r2SCAN meta-GGA gives AuPb3 [Pm-3m] a density of 12.49 g/cm³, an E_hull (compound itself excluded from the hull) of 116 meV/atom and a Fermi-level density of states of 0.47 per eV per atom. When AuPb3 (tetragonal, I-42m) is measured, the density is 12.8 g/cm³.
r2SCAN+rVV10 predicts that CrCs2P2 [#84] has a density of 3.83 g/cm³, an E_hull (compound itself excluded from the hull) of 95 meV/atom and an atomisation energy per atom of 2.92 eV atom⁻¹.
r2SCAN+U+rVV10 gives FeRb2I4 [#4] a density of 4.06 g/cm³ and an E_hull (compound itself excluded from the hull) of -11 meV/atom.
GGA-PBE predicts that indium phosphate [#82] has a density of 3.20 g/cm³ and an atomisation energy per atom of 4.98 eV atom⁻¹. In experiments on InPO4 (orthorhombic, Cmcm), the density is 4.9 g/cm³ (298 K).
r2SCAN meta-GGA gives Mn3Ba2As4 [#11] a density of 5.54 g/cm³, an E_hull (compound itself excluded from the hull) of 2 meV/atom, an atomisation energy per atom of 3.79 eV atom⁻¹ and a Fermi-level density of states of 0.00 per eV per atom.
r2SCAN meta-GGA gives FeMoB [#62] a density of 8.57 g/cm³, an atomisation energy per atom of 5.83 eV atom⁻¹ and a Fermi-level density of states of 0.496 per eV per atom.
r2SCAN+U gives nickel cobaltite [#74] a density of 5.91 g/cm³ and an E_hull (compound itself excluded from the hull) of 27 meV/atom. In experiments on NiCo2O4 (spinel, Fd-3m), the density is 5.99 g/cm³ (powder, theoretical (X-ray) density).
GGA-PBE gives KPdF3 [Pnma] a density of 4.23 g/cm³, an E_hull (compound itself excluded from the hull) of 50 meV/atom and an atomisation energy per atom of 3.47 eV atom⁻¹. When it is measured, the density is 4.4 g/cm³ (orthorhombic, GdFeO3 type, calculated from X-ray cell).
r2SCAN meta-GGA predicts that BeSiO3 [#122] has a density of 2.77 g/cm³ and an atomisation energy per atom of 6.31 eV atom⁻¹.
r2SCAN meta-GGA predicts that CaFe2O4 [P2/m] has a density of 4.24 g/cm³ and an atomisation energy per atom of 5.28 eV atom⁻¹. When CaFe2O4 (Pnma) is measured, the density is 4.81 g/cm³.
r2SCAN meta-GGA predicts that ZrScP [#62] has a density of 4.79 g/cm³, an E_hull (compound itself excluded from the hull) of 53 meV/atom, an atomisation energy per atom of 5.53 eV atom⁻¹ and a Fermi-level density of states of 0.53 per eV per atom.
r2SCAN meta-GGA gives AlNaGeO4 [#36] a density of 4.75 g/cm³, an E_hull (compound itself excluded from the hull) of 155 meV/atom and an atomisation energy per atom of 5.13 eV atom⁻¹.
r2SCAN meta-GGA predicts that Fe2SrN3 [#36] has a density of 5.12 g/cm³, an E_hull (compound itself excluded from the hull) of 32 meV/atom, an atomisation energy per atom of 4.66 eV atom⁻¹ and a Fermi-level density of states of 0.45 per eV per atom.
r2SCAN+rVV10 predicts that mercury(II) chloride [#36] has a density of 5.47 g/cm³, an E_hull (compound itself excluded from the hull) of 5 meV/atom and an atomisation energy per atom of 1.96 eV atom⁻¹. Experimentally, HgCl2 (Pnma) has a density of 5.42 g/cm³ (specific gravity) and a cohesive energy of 529 kJ/mol, or 1.828 eV per atom (enthalpy of atomisation at 298.15 K).
r2SCAN+D4 predicts that gallaborane [#63] has a density of 1.54 g/cm³.
r2SCAN+rVV10 gives BiTlO2 [#11] a density of 9.23 g/cm³ and an atomisation energy per atom of 3.75 eV atom⁻¹.
r2SCAN+rVV10 gives cesium monosilicide [#82] a density of 3.38 g/cm³ and an atomisation energy per atom of 2.92 eV atom⁻¹.
r2SCAN+rVV10 predicts that vanadium phosphorus trisulfide [#148] has a density of 3.08 g/cm³, an E_hull (compound itself excluded from the hull) of -41 meV/atom and an atomisation energy per atom of 4.33 eV atom⁻¹.
r2SCAN meta-GGA gives Nb2P5 [#11] a density of 5.04 g/cm³, an E_hull (compound itself excluded from the hull) of 20 meV/atom, an atomisation energy per atom of 4.90 eV atom⁻¹ and a Fermi-level density of states of 0.44 per eV per atom.
r2SCAN meta-GGA gives RuO2 [Pa-3] a density of 7.76 g/cm³, an E_hull (compound itself excluded from the hull) of 74 meV/atom, an atomisation energy per atom of 5.11 eV atom⁻¹ and a Fermi-level density of states of 0.41 per eV per atom. In experiments on RuO2 (P42/mnm), the density is 7.05 g/cm³ and the cohesive energy is 5.02 eV per atom (heats of formation).
r2SCAN meta-GGA predicts that Pb3Pd5 [#15] has a density of 12.63 g/cm³, an E_hull (compound itself excluded from the hull) of 10 meV/atom, an atomisation energy per atom of 3.91 eV atom⁻¹ and a Fermi-level density of states of 0.54 per eV per atom.
r2SCAN meta-GGA predicts that MnCoZnTe3 [#44] has a density of 5.41 g/cm³, an E_hull (compound itself excluded from the hull) of 55 meV/atom and an atomisation energy per atom of 3.08 eV atom⁻¹.
r2SCAN+rVV10 predicts that ordered BeTe0.5Se0.5 [#122] has a density of 4.75 g/cm³, an E_hull (compound itself excluded from the hull) of 27 meV/atom and an atomisation energy per atom of 3.92 eV atom⁻¹.
r2SCAN meta-GGA gives Fe4AsSe7 [#146] a density of 7.26 g/cm³ and an atomisation energy per atom of 3.50 eV atom⁻¹.
r2SCAN meta-GGA predicts that Na2Ti2Sb2O [I4/mmm] has a density of 4.65 g/cm³, an atomisation energy per atom of 4.03 eV atom⁻¹ and a Fermi-level density of states of 0.049 per eV per atom.
r2SCAN meta-GGA predicts that CaBeSiO4 [P1] has a density of 3.04 g/cm³, an E_hull (compound itself excluded from the hull) of 13 meV/atom and an atomisation energy per atom of 6.32 eV atom⁻¹.
GGA-PBE gives Th3P4-type La3Se4 a density of 6.46 g/cm³, an E_hull (compound itself excluded from the hull) of 11 meV/atom, an atomisation energy per atom of 5.33 eV atom⁻¹ and a Fermi-level density of states of 1.02 per eV per atom.
r2SCAN meta-GGA predicts that TiCoLi2O4 [#5] has a density of 4.36 g/cm³, an E_hull (compound itself excluded from the hull) of 60 meV/atom and an atomisation energy per atom of 5.38 eV atom⁻¹.
r2SCAN+rVV10 gives Be2RbCN3 [#5] a density of 2.63 g/cm³, an E_hull (compound itself excluded from the hull) of 17 meV/atom and an atomisation energy per atom of 5.22 eV atom⁻¹.
r2SCAN meta-GGA gives EuTl3 [C2/m] a density of 10.71 g/cm³, an E_hull (compound itself excluded from the hull) of 61 meV/atom, an atomisation energy per atom of 2.39 eV atom⁻¹ and a Fermi-level density of states of 0.48 per eV per atom.
r2SCAN+D4 gives Y2H5Cl [#160] a density of 3.73 g/cm³.
r2SCAN meta-GGA gives TaZrMg3N5 [#8] a density of 6.41 g/cm³ and an atomisation energy per atom of 5.69 eV atom⁻¹.